DFT results

formula & space group & theory & calculated band gap with spin-orbit coupling [eV] \\
\hline
ZrTaNb$_3$ & Cmcm & r²SCAN & 0.00 \\
Na$_4$GaIr$_3$S$_8$ & R$\bar{3}$m & HSE06 & 2.31 \\